Simulation summary

Crystal & Case & Theory & Remark & log10 of the rate constant (s⁻¹) for reaction from the adsorbed state at 100 °C & log10 of the rate constant (s⁻¹) for reaction from the adsorbed state at 200 °C & log10 of the rate constant (s⁻¹) for reaction from the adsorbed state at 300 °C & log10 of the rate constant (s⁻¹) for reaction from the adsorbed state at 400 °C \\
\hline
α-cristobalite SiO2(101) with 4.9 single silanols per nm² & reaction O-H* + SiCl4 + pyridine → O-SiCl3* + pyridine·HCl (first ligand exchange), 1.63 nm² cell & transition-state theory on r2SCAN+rVV10 & this method missed its lab check on barriers & 3.4 & 5.1 & 6.3 & 7.1 \\